{"compound": "the gas-phase ligand exchange WHF5 + BH3 → WH2F4 + BH2F", "method": "ωB97X-D3(BJ)", "W-H distance (new bond in the first product) [Å]": 1.67, "W-H Mayer bond order (new bond in the first product)": 0.94, "Hirshfeld charge on the W in the first product [e]": 0.83, "B-F distance (new bond in the second product) [Å]": 1.32, "B-F Mayer bond order (new bond in the second product)": 1.21, "Hirshfeld charge on the B in the second product [e]": 0.26}
{"compound": "reactant complex of the gas-phase abstraction WH2Cp2 + CF3 → WHCp2 + CHF3", "system": "doublet spin state", "method": "ωB97X-D3(BJ)", "W-H distance (bond that the reaction breaks) [Å]": 1.70, "W-H Mayer bond order (bond that the reaction breaks)": 0.88, "C-H distance (bond that the reaction forms) [Å]": 2.41, "C-H Mayer bond order (bond that the reaction forms)": 0.00}